DFT results

Calculations on the gas-phase dissociative electron attachment e⁻ + Co(acac) → Co⁻ + acac (acac: acetylacetonato) with ωB97M-V//ωB97X-D3(BJ) (remark: not checked against measurements) yield a thermochemical threshold energy at 0 K of 2.90 eV.
Calculations on the reaction Rh(Me-amd)(CO)2* + O* → Rh(Me-amd)(CO)* + CO2* on Rh(111) (Me-amd: N,N'-dimethylacetamidinate) with RPBE//rev-vdW-DF2 (remark: this method puts whole depositions too far uphill) yield a reaction energy (each species adsorbed separately) of -0.21 eV.
Calculations on the reaction Ru(tmm)(CO)3 → C7H5O3Ru* + H* (by C-H scission; Ru(tmm)(CO)3 = tricarbonyl(trimethylenemethane)ruthenium) at a full inhibitor layer of 1,3-dimethylimidazol-2-ylidene (bound by IMe → C5H7N2* + ½ H2; 3.8 per nm²) on bare (0001) face of ruthenium (1.57 nm² supercell, gas pressure 10 Pa) with transition-state theory on optB88-vdW//r2SCAN+rVV10 (remark: not checked against measurements; from a constrained structure, not a true saddle; the final products' energy is unknown; with estimated vibrations) yield a log10 of the net rate per site in s⁻¹, ignoring competing reactions (150 °C) of -45.2, a log10 of the net rate per site in s⁻¹, ignoring competing reactions (250 °C) of -36.8 and a log10 of the net rate per site in s⁻¹, ignoring competing reactions (350 °C) of -31.1.
With HSE06-D3//r2SCAN+rVV10, we obtain for hexafluorobutadiene adsorbed on fluorinated monoclinic HfO2(001), with 7.6 bridging F per nm² (coverage 0.95 per nm², intact) (remark: not checked against measurements; one of several forms of this termination; the surface is metastable, as it has a lower form; at best metastable, as a reacted form is lower in r2SCAN+rVV10) an adsorption energy (negative if bound) of -0.53 eV.
Calculations on SiH4 adsorbed on hydroxylated wurtzite ZnO(10-10), with 3.0 terminal OH, 3.0 bridging OH and 3.0 H2O per nm² (associative (non-dissociative) adsorption at 0.75 nm⁻²) with r2SCAN+rVV10 yield a shortest nonbonded distance from adsorbate H to surface Zn of 2.90 Å and a largest change in Si-H bond length on adsorption of 0.004 Å.
Calculations on the dissociation step *CHCNCH → *CHNC + *CH on the (111) facet of Ir with optB88-vdW//rev-vdW-DF2 (remark: the same calculation in rev-vdW-DF2 missed its lab check) yield an activation barrier from the adsorbed reactant of 1.25 eV.
Calculations on La2Zn17 in R-3m (r2SCAN-relaxed structure) with PBEsol yield a product ρλ of resistivity and mean free path (constant mean free path, along a) of 21.9 ×10⁻¹⁶ Ω m², a product ρλ of resistivity and mean free path (constant mean free path, along c) of 20.9 ×10⁻¹⁶ Ω m² and a product ρλ of resistivity and mean free path (constant mean free path, from the conductivity's mean over directions) of 21.6 ×10⁻¹⁶ Ω m².
Calculations on the Σ29 (730)[001] symmetric tilt grain boundary in bcc Mo with LAK + Landauer transport (remark: the same calculation in r2SCAN missed its lab check) yield a specific resistance of 1.17 fΩ m², a mean electron reflection probability of 58.0 % and a Landauer conductance per area of 0.4938 ×10¹⁵ S/m².